First-principles data

Formula; Symmetry; System; Functional; Remark; Result
hexagonal VB2; -; (10-11)-oriented surface, 11.7-Å-thick slab; r²SCAN+D3(BJ)-ATM; -; γ_surf 2.46 J/m^2
CdHg3Te4; R3m; (11-20)-oriented surface, 9.2-Å-thick slab; HISS; doubtful: the cells may differ in a second way, such as a distortion that only some of them made, so their differences needn't come from the stated change; VBM depth below vacuum 5.67 eV
Y4TaN5; I4; (110) surface, 21.1 Å film; HSEsol; -; calculated band gap 0.00 eV
Sr4MgZn3; Pmm2; Ca substituting for Sr (next to 7 Zn), 1 in 16; HSE06; -; density of states within about 0.4 eV of the Fermi energy 0.753 states/eV per atom
MgPbSe2; C2/m; -; HSE06; -; "cell parameter a 12.84 Å; lattice parameter b 5.944 Å; cell parameter along the c axis 8.342 Å; ρ_calc 6.428 g/cm³; average nearest-neighbour interatomic distance 2.804 Å; angle between the a and c axes of the conventional cell 108.5 deg"
Be8Se5O3; Cm; -; PBEsol; -; CBM effective mass 0.41 m_0
Hf2ScRh2In3; Ama2; -; r²SCAN; -; "ρ_calc 10.07 g/cm³; average nearest-neighbour interatomic distance 2.810 Å; cell parameter a 6.594 Å; lattice parameter b 12.79 Å; cell parameter along the c axis 7.447 Å; avg. distance from Hf to its 12 NNs 3.036 Å"
Mg7NiO8; P4/mmm; -; PBEsol+DMFT; -; "largest screened d-shell local moment in the paramagnetic phase 1.879 μB; highest instantaneous on-site magnetic moment of the d electrons 1.910 μB"